{"compound": "InSrBa(110) surface", "space_group": "F-43m", "system": "14.4 Å thick film", "method": "hybrid DFT (HSE06)", "electronic DOS in a window of about ±0.2 eV centered on the Fermi energy [states/eV per atom]": 1.337}
{"compound": "AgPd2Mg7", "space_group": "P3m1", "method": "optPBE-vdW", "electronic DOS in a window of about ±0.2 eV centered on the Fermi energy [states/eV per atom]": 0.411}
{"compound": "ZnNiCoGe(110) surface", "space_group": "F-43m", "system": "6.0 Å thick film", "method": "hybrid DFT (HSE06)", "remark": "doubtful", "electronic DOS in a window of about ±0.2 eV centered on the Fermi energy [states/eV per atom]": 0.368, "spin polarization near the Fermi level [%]": 6.77}
{"compound": "CaScSe2", "space_group": "R-3m", "method": "DFT (PBEsol)", "electronic DOS in a window of about ±0.2 eV centered on the Fermi energy [states/eV per atom]": 0.459, "Fermi-surface average of vF [10⁵ m/s]": 4.913}
{"compound": "Ca3Mg2In3", "space_group": "Immm", "system": "(010) surface, 7.4 Å film", "method": "hybrid DFT (HSE06)", "remark": "doubtful", "electronic DOS in a window of about ±0.2 eV centered on the Fermi energy [states/eV per atom]": 0.666}
{"compound": "Ni2HfSi2(100) surface", "space_group": "P4/nmm", "system": "7.4 Å thick film", "method": "HISS", "electronic DOS in a window of about ±0.2 eV centered on the Fermi energy [states/eV per atom]": 0.389}
{"compound": "AgAuSc(110) surface", "space_group": "P4/mmm", "system": "9.9 Å thick film", "method": "DFT (PBEsol)", "electronic DOS in a window of about ±0.2 eV centered on the Fermi energy [states/eV per atom]": 0.587}
{"compound": "Bi2AgNi", "space_group": "P-3m1", "method": "r2SCAN+rVV10", "electronic DOS in a window of about ±0.2 eV centered on the Fermi energy [states/eV per atom]": 0.371, "Fermi-surface average of vF [10⁵ m/s]": 7.419}
{"compound": "Au4Y2Mg3", "system": "(10-10)-oriented film, ca. 8 Å thick, in the ordered crystal's own setting, outermost Au sites occupied by Pd", "method": "DFT (PBEsol)", "electronic DOS in a window of about ±0.2 eV centered on the Fermi energy [states/eV per atom]": 0.553}
{"compound": "SnIn2ZnSr", "space_group": "I4mm", "method": "HSE12s", "electronic DOS in a window of about ±0.2 eV centered on the Fermi energy [states/eV per atom]": 0.215}
{"compound": "GaZr2(11-20) surface", "space_group": "P6_3/mmc", "system": "9.6 Å thick film", "method": "DFT (LDA)", "electronic DOS in a window of about ±0.2 eV centered on the Fermi energy [states/eV per atom]": 1.128}
{"compound": "Cu4Pt2La3", "system": "(001)-oriented film, thickness ≈ 8 Å, indexed as {10-11} in the underlying hexagonal cell, Ag substituted for the outermost Cu", "method": "DFT (PBEsol)", "electronic DOS in a window of about ±0.2 eV centered on the Fermi energy [states/eV per atom]": 0.614}